Computed values

Task: estimate the DFT-HSE06 result for a Si dangling bond (backed by three O) near the interface of SiO2 on Si0.5Ge0.5(001) strained to Si (3.6 Å into the amorphous SiO2 from interface 2, total charge 0, reaction: Si• + HCl → Si-Cl + H) (remark: one path at one site in one model; an end point may not be fully relaxed; not checked against measurements).
Answer: forward reaction barrier 0.40 eV, reverse barrier 0.78 eV and energy of reaction (final minus initial state) -0.38 eV

Q: What does DFT-HSE06 give for oxygen vacancy (V_O) in the vicinity of the SiO$_2$/Si(001) interface (0.0 Å into the Si from interface 1, total charge 0, reaction: Si-Si + HF → Si-F + H-Si) (remark: one path at one site in one model; an end point may not be fully relaxed; more than one step, with one saddle converged; the reactants have a lower arrangement; not checked against measurements)?
A: The forward reaction barrier is 1.53 eV.

Task: estimate the DFT-r2SCAN result for a Si dangling bond (backed by three Si) near the interface of Al2O3 on Si(001) (0.5 Å into the Si from interface 2, the lower (001) face of Si against Al2O3, total charge +1, reaction: Si-H + H on an anion → bare Si + H2) (remark: one path at one site in one model; the same calculation in HSE06 missed its lab check).
Answer: forward reaction barrier 1.83 eV, reverse barrier 0.22 eV and energy of reaction (final minus initial state) 1.61 eV

Task: estimate the DFT-r2SCAN result for a Si dangling bond back-bonded to three O atoms near the interface of SiO$_2$ on the polar (0001) and (000-1) faces of 4H-SiC (4.6 Å into the amorphous SiO2 from interface 1, the Si face, (0001), of 4H-SiC against SiO2, total charge 0, reaction: Si• + H2O → Si-OH + H) (remark: one path at one site in one model; a higher saddle may be missing; more than one step, with one saddle converged; not checked against measurements).
Answer: forward reaction barrier 0.59 eV and reverse barrier 1.07 eV

Q: What does DFT-HSE06 give for an As DB (neighbors: 2 Ga, 1 Al) near the Al$_2$O$_3$/GaAs(001) interface (As-terminated GaAs) (1.0 Å into the GaAs from interface 2, the lower As-terminated (001) face of GaAs against Al2O3, total charge 0, reaction: among the atoms of As• + HF, a step that breaks As-H and Al-F and forms As-H and Al-F) (remark: one path at one site in one model; a more direct path may be much lower; the dangling bond's spin starts on another atom; an end point may not be fully relaxed; more than one step, with one saddle converged; not checked against measurements)?
A: The forward reaction barrier is 1.96 eV and the reverse barrier is 0.86 eV.

Q: What does RPBE give for a threefold-coordinated Ga atom with one dangling bond and three N neighbours, near the interface between Al$_2$O$_3$ and Al$_{0.25}$Ga$_{0.75}$N(0001) (0.9 Å into the Al0.25Ga0.75N from interface 1, the Ga face, (0001), of Al0.25Ga0.75N against Al2O3, total charge 0, reaction: Ga• + HCl → Ga-Cl + H) (remark: one path at one site in one model; the released atom ends up bonded, not free; not checked against measurements)?
A: The forward reaction barrier is 0.06 eV, the reverse barrier is 0.39 eV and the energy of reaction (final minus initial state) is -0.33 eV.

Task: estimate the DFT-r2SCAN result for V_O defect in the interface region of a-Al$_2$O$_3$ on a-In$_3$GaZn$_2$O$_8$ (5.1 Å into the amorphous Al2O3 from interface 2, total charge 0, reaction: the O vacancy + H2 → 2 H on its cations) (remark: one path at one site in one model; not checked against measurements).
Answer: forward reaction barrier 0.90 eV, reverse barrier 1.60 eV and energy of reaction (final minus initial state) -0.69 eV

Task: estimate the RPBE result for an O vacancy near the interface of amorphous Al2O3 on amorphous InGa3Zn2O8 (1.7 Å into the amorphous InGa3Zn2O8 from interface 2, total charge 0, reaction: the O vacancy + H2 → 2 H on its cations) (remark: one path at one site in one model; more than one step, with one saddle converged; not checked against measurements).
Answer: forward reaction barrier 1.21 eV and reverse barrier 1.14 eV